Calculated properties

compound & space group & case & theory & remark & result \\
\hline
bixbyite In$_2$O$_3$ & - & Mo$_\text{In}$–N$_\text{O}$, charge +1, spin 1/2, on the In site with 6 O at a mean 2.19 Å, about C1 symmetry, nucleus: Mo with 1 N at 1.76 Å and 5 O at 1.99 to 2.21 Å, part of the defect and with the most spin & PBEsol on HSE06 geometries & not a gapped ground state in this method & integrated spin magnetization in the atom's Voronoi volume 0.606 electrons \\
non-crystalline In–Ga–Zn oxide with [In]:[Ga]:[Zn] = 2:1:3 & - & O atom (bonded to 2 In, 1 Ga and 1 Zn; 3.82 Å from the defect) at interstitial H (charge +1; as a hydroxyl; nearest metals Zn at 2.4 Å, In at 2.5 Å, Zn at 2.7 Å, In at 2.7 Å and Ga at 3.0 Å) & HSE06 on r2SCAN geometries & such values missed their lab check; a learned potential made the glass; includes a lasting rearrangement of the glass & oxygen-17 quadrupolar coupling C_Q 3.72 MHz \\
aqueous conversion of [Bi(CH3N5)2(OH)2(H2O)2]⁺ (octahedral, singlet, ligand bound by 2 ring N, protonated at ring N ×2) to [Bi(CH3N5)2(OH)2(H2O)]⁺ (square pyramidal, singlet, ligand bound by 2 ring N, protonated at ring N ×2) & - & balanced by liquid water; ligand, in any protonation state: 5-aminotetrazolate & ωB97M-V/SMD//B3LYP-D4 with 12 explicit outer waters and a learned potential's vibrations & not checked against measurements; unsure by about 10 kJ/mol & standard Gibbs free energy change at 25 °C 11.0 kJ/mol \\
t-phase HfO$_2$ (space group P42/nmc) with 3.12 cation% Ca and 3.12 cation% W & - & cell and ions relaxed to zero stress, single Hf$_{30}$CaWO$_{64}$ SQS cell & r2SCAN+rVV10 & this method missed its lab check; the tetragonal cell is distorted, and is tetragonal only on average; linear only in small fields & mean static relative permittivity at constant strain 55.8; smallest principal component of the clamped static dielectric tensor 19.3; middle principal static relative permittivity at fixed strain 52.2; maximum principal static dielectric constant, strain-clamped 96.1 \\
Be diffusion along the Σ5 (310)[001] symmetric tilt grain boundary in fcc Rh & - & - & DFT-PBEsol & the same calculation in r2SCAN missed its lab check & E$_{segr}$ vs the solute in its ground-state site in bulk Rh (<0 = bound) -0.97 eV \\
β-Si$_3$N$_4$(0001) with 6.0 NH$_2$/nm² and 6.0 NH/nm² & - & band of the N-H stretch of weakly hydrogen-bonded NH bonded to Hf and Si (one mode per cell) at the reacting site after the step N-Hf(NH2)(NMe2)2* + NH3 → N-Hf(NH2)2(NMe2)* + HNMe2 (earlier: Hf(NMe2)4 binds at N-H and loses NMe2 as HNMe2, then NH3 replaces the grafted group's NMe2 with NH2, releasing HNMe2), supercell cross-section 1.5 nm² & DFT-PBEsol & another conformer than in r2SCAN+rVV10; the product may have lower forms & bond length averaged over the stretching bonds 1.024 Å \\
amorphous In-Ga-O with In:Ga = 1:2 & - & O atom (neighbours Ga at 1.86 Å (which has 4 O), Ga at 1.95 Å (5 O), In at 2.13 Å (6 O)), sample 3, generated by quenching, no defect introduced, smeared by 1 eV, energy axis anchored to the peak position measured for ZnO & LAK with a full core hole on r2SCAN geometries & such values missed their lab check; a learned potential made the glass & O K-edge onset energy (σ = 0.25 Mb) 532.03 eV; centroid energy of the O K-edge absorption spectrum between 528 and 548 eV 539.10 eV; O K-edge NEXAFS peak position (1st of 5) 533.6 eV; energy of the 2nd of 5 peaks in the O K-edge XANES 536.8 eV; energy of the 3rd of 5 absorption maxima at the oxygen K edge 541.1 eV; oxygen K-edge absorption peak energy (4th of 5 peaks) 544.5 eV \\
NH$_2$O⁻-mediated Ge–Si bond scission in the SiGe model cluster Ge(OH)$_3$-SiH$_3$ in water & - & microsolvated by 3 extra waters, 1 mol/L etchant, associative route & ωB97M-V/C-PCM//B3LYP-D4 & this method missed its lab check & Gibbs free energy of the reactant complex relative to the separated reactants at 25 °C -26.6 kJ/mol; G(TS1) − G(separated reactants) for Ge–O formation at 25 °C -11.6 kJ/mol; Gibbs energy change from the separated reactants to the first intermediate (adduct) at 25 °C -16.3 kJ/mol; G$_{rel}$(TS2) at 25 °C (Ge–Si bond rupture, isolated reactants = 0) 68.4 kJ/mol; relative free energy of the bond-cleaved second intermediate bearing a new group on its center (25 °C, sum of isolated reactants set to zero) 62.5 kJ/mol; Gibbs free energy change at 25 °C from the isolated reactants to the third transition state (transfer of hydrogen) 62.1 kJ/mol \\
wurtzite ZnO with Cd on 8.33% of the cation sites & - & (0001) film at +3% biaxial strain, one quasi-random Zn44Cd4O48 cell, uniform polarization reversal through the layered hexagonal structure & DFT-PBEsol & the same calculation in r2SCAN+rVV10 missed its lab check; real films switch at far lower fields & intrinsic switching field from the maximum slope of the energy path, forward 15.2 MV/cm; intrinsic coercive field from max. dE/dP along the path, backward switching 15.2 MV/cm \\
Nb$_4$N$_3$ & #139 & Mo diffusion via vacancies, replacing niobium, with a niobium-site vacancy as its partner & RPBE on r2SCAN geometries & not checked against measurements & E$_b$(solute–vacancy), with E$_b$ > 0 for attraction 0.00 eV \\
gaseous Sn(C5H8NS2)(tBu)2Cl (C5H8NS2 has SMILES S=C([S-])N1CCCC1) & - & from the crystalline phase in P21/c with Z$_{prim}$ = 8, one ordered configuration of the disordered structure & rev-vdW-DF2 & - & permanent dipole moment 6.63 D; average length of the Sn–Cl bonds 2.476 Å; average length of the Sn–S bonds 2.679 Å; average length of the Sn–C bonds 2.231 Å \\
rutile-type TiO$_2$ with 1 substitutional Bi on the Ti sublattice and 1 interstitial H per 16-formula-unit cell & - & lowest-energy config. found, stress σ = 0, s.g. P1 & r2SCAN+rVV10 & not checked against measurements; the rutile cell can't hold a distortion that may lower it & avg. bond distance for Ti 1.953 Å; shortest nearest-neighbour bond length at Ti sites 1.842 Å; Ti effective coordination number 5.8; maximum atomic displacement of Ti relative to its ideal position 0.22 Å; avg. bond distance for Bi 2.248 Å; shortest nearest-neighbour bond length at Bi sites 2.230 Å \\
diamond-cubic Ge & Fd-3m & As on Ge's site next to interstitial H, at the measured lattice, charge 0, C3v symmetry, local vibrational mode: the highest of 2, mainly a stretch of Ge-H & RPBE & the cell may be too small & harmonic wavenumber for a supercell of 64 lattice sites with single-k-point sampling 1634 cm⁻¹ \\
cuprite (Cu$_2$O) & - & Cl$_\text{O}$–H$_\text{i}$, charge 0, C1 symmetry, local vibrational mode: the 3rd highest of 3 & DFT-r2SCAN & the structure may be metastable in r2SCAN; may depend on the cell's size and k-points & fraction of the mode's kinetic energy localized on the defect's H atom 0.95; tilt of the defect H atom's oscillation direction away from ⟨111⟩ 6 ° \\
hydroxylated rutile-SnO$_2$(110) carrying 4.7 terminal OH nm⁻² and 4.7 bridging OH nm⁻² & - & reaction O-H* + SnEt4 → O-SnEt3* + C2H6 (first ligand exchange), periodic surface cell, 1.29 nm² & RPBE//r2SCAN+rVV10 & not checked against measurements; other bonds change too; sensitive to the slab's thickness & reaction energy from separated reactants to separated products -0.37 eV; energy change from separated reactants to products still adsorbed on the surface -0.15 eV; E$_{des}$ (product) -0.22 eV \\
HOCl + Ge(OH)$_3$(SiH$_3$) → HCl + Ge(OH)$_3$(OSiH$_3$) (in water) & - & pure water as a continuum only, non-dissociated solutes at 1 mol/L & DLPNO-CCSD(T)/CBS//B3LYP-D4 plus ωB97M-V/SMD solvation & checked against only a few measurements & Gibbs free energy of reaction at 25 °C -363.8 kJ/mol \\